[r2SCAN] GaCsS2-mC64: heat of formation = -1.26 eV/atom